Computed values

We ran r2SCAN+rVV10 on one H2 molecule in amorphous Y2O3 (remark: not checked against measurements; a learned potential made the glass; for the intact gas, which may also react with the glass; in some cells counted from a lower form of the glass, or a lower path may be missing) and found that its median permeation barrier over 5 cells (highest point on the lowest-barrier path through the glass, relative to the free gas) is 1.55 eV, its permeation activation energy EP including zero-point energy (highest point of the easiest path across the glass, gas-phase reference, 5-cell median) is 1.73 eV, its 5-cell median of the bottleneck energy on the easiest diffusion path through the glass, relative to the most stable site is 1.48 eV and its ZPVE-corrected diffusion energy barrier (top of the easiest percolation path through the glass, lowest-energy site taken as zero, median over 5 cells) is 1.53 eV.

When one Ne atom in amorphous GeS2 (at one cell's bottleneck, centred 2.69 Å from the nearest atom of the undisturbed glass, closest contact Ne to S 2.78 Å) is calculated with PBE0-D3(BJ) on r2SCAN+rVV10 geometries (remark: not checked against measurements; a learned potential made the glass; the top is approximate, as no saddle converged), the activation energy for permeation, from the gas phase to the top of the easiest path through the glass is 0.19 eV and the percolation barrier for diffusion through the glass, measured from the deepest site is 0.27 eV.

When one He atom in amorphous Y₂Si₂O₇ network (at one cell's bottleneck, in a ring of 2 Y, 2 Si and 4 O atoms, centred 1.42 Å from the nearest atom of the undisturbed glass, closest contact He to O 2.04 Å) is calculated with PBE0-D3(BJ) on r2SCAN+rVV10 geometries (remark: not checked against measurements; a learned potential made the glass; bonds of the glass change), the activation energy for permeation, from the gas phase to the top of the easiest path through the glass is 1.34 eV and the percolation barrier for diffusion through the glass, measured from the deepest site is 1.29 eV.

When one N2 molecule in amorphous Al₃O₃N network (at one cell's bottleneck, in a ring of 5 Al, 1 N and 4 O atoms, centred 0.92 Å from the nearest atom of the undisturbed glass, closest contact N to O 2.19 Å) is calculated with rev-vdW-DF2 on r2SCAN+rVV10 geometries (remark: not checked against measurements; a learned potential made the glass; bonds of the glass change; for the intact gas, which may also react with the glass; the gas is partly an ion, which semilocal DFT favours; one of the path's saddles is unconfirmed, so the barrier may be too low), the activation energy for permeation, from the gas phase to the top of the easiest path through the glass is 4.05 eV and the percolation barrier for diffusion through the glass, measured from the deepest site is 2.34 eV.